First-principles data

[r2SCAN] Nb3Fe8Ga in R3m: mean atoms-in-molecules (AIM) basin volume for Nb = 14.7 Å³, mean atoms-in-molecules (AIM) basin volume for Fe = 12.6 Å³, mean atoms-in-molecules (AIM) basin volume for Ga = 14.8 Å³